We ran DFT-PBEsol on a random distribution of Sn on the Si sublattice of orthorhombic NiSi (nickel silicide) in No. 62 (6.2 per 100 lattice sites, or 12% of the Si sites) and found that its root-mean-square displacement of the atoms from their lattice sites is 0.13 Å and its largest principal strain against the perfect crystal at equal volume (in any cell, uncertain by up to 2 points) is 1.1 %.